Computed values

r2SCAN run on tetragonal LiLa₂Ni₄Ge₃ (space group P-4m2, #115) finished: bulk resistivity at room temperature = 65.4 μΩ cm